First-principles data

| Compound | Symmetry | Theory | Magnetization [T] | Spin polarization P at the Fermi energy [%] |
|---|---|---|---|---|
| UNiRuPt | Pmmm, orthorhombic | r2SCAN | 0.063 | 73 |